crystal, symmetry, system, functional, remark, result
ZrPtSi2, "R-3m, no. 166", -, DFT-r2SCAN, -, volumetric mass density 8.658 g/cm³; avg. NN distance r_NN 2.529 Å; lattice parameter along the a axis 3.975 Å; cell parameter along the c axis 14.40 Å; average of the 6 shortest interatomic distances from the Pt site 2.451 Å
RbLi2Sb, "Amm2, no. 38", -, DFT-PBEsol, -, mean atomic volume 30.4 Å³ per atom
La2SeSAt2, Cm, -, PET-MAD-S 1.6+D3(BJ) (machine-learned potential), -, mean atomic volume 37.5 Å³ per atom
InGaAl3N5, R3m, +1.5% biaxial strain in the (0001) plane, DFT-PBEsol, without LO-TO splitting, highest optical phonon frequency at Γ 817 cm^-1